Calculations on Ca3Cl8Hg (space group R-3m) with r2SCAN+rVV10 yield a calculated least direct gap with spin-orbit coupling of 2.73 eV.
With HSE06, we obtain for a H–N defect pair (H_i–N_O) in rock-salt magnesium monoxide (remark: shallow levels aren't counted) a lowest stable charge of -2 e.
With r2SCAN+rVV10, we obtain for SbSe8Zr3 (space group R-3m) a layer thickness between outermost nuclei of 3.12 Å, a layer strain when freed of 0.0 %, a layer spacing in the crystal of 6.27 Å and a shortest contact between layers of 3.83 Å.
Calculations on Zn-site In in P2S8Zn3 (space group P-4n2) (site 4h at 0 0.5 0.02, in the growth that favours it most) with r2SCAN with HSE06 band edges (remark: further charges may be stable) yield a formation energy with Fermi level at valence band top (charge +1) of -0.61 eV, a formation energy with Fermi level at valence band top (charge 0) of 1.95 eV and a formation energy with Fermi level at valence band top (charge -1) of 4.33 eV.
With r2SCAN, we obtain for an Ag2BaIn5(103) slab (space group Immm) (Ag termination above 2 In) a tensile surface stress averaged over directions of 1.0 N/m.
With r2SCAN+rVV10 with HSE06 band edges, we obtain for Mg-site Ni in CdMg3Te4 (space group P-43m) (in the growth that favours it most) a formation energy with Fermi level at valence band top (charge +2) of 1.10 eV, a formation energy with Fermi level at valence band top (charge +1) of 0.60 eV, a formation energy with Fermi level at valence band top (charge 0) of 0.97 eV, a formation energy with Fermi level at valence band top (charge -1) of 2.78 eV and a formation energy with Fermi level at valence band top (charge -2) of 5.91 eV.
Calculations on a H–Ga defect pair (H_i–Ga_Cd) in zinc-blende cadmium(II) telluride (space group F-43m) with r2SCAN yield a transition level above valence band (+2/0) of 0.30 eV.
With r2SCAN, we obtain for a neutral Y vacancy in Y2ZnS4 (space group Pnma) (site 4c at 0.23 0.25 0.49, Y-rich) a unrelaxed formation energy of 10.93 eV and a change of net moment of 1 μB.